According to GGA-PBEsol, the band of the O-H stretch of hydrogen-bonded OH bonded to Si (the 2nd highest in wavenumber of 4 such; one mode per cell) at the reacting site before the step Si-O-H* + HfCl4 → Si-O-HfCl3* + HCl (earlier: SiCl4 binds at O-H and loses Cl as HCl, then H2O replaces the grafted group's Cl with OH, releasing HCl (three times)) on (101)-oriented alpha-cristobalite SiO2 with 4.9 Q3 Si-OH surface sites per nm² (1.6 nm² cell) (remark: not checked against measurements; rough, from few k-points) has an infrared intensity (per cell, summed over both in-plane directions) of 1400 km/mol.